Calculated properties

HSE06 hybrid DFT predicts that BaSrTl4S4 (P2/m) (remark: doubtful: it includes the strain energy of another functional's geometry) has an excess enthalpy over a mechanical mixture of R-3m BaTl2S2 and R-3m SrTl2S2 of 4.082 meV per atom.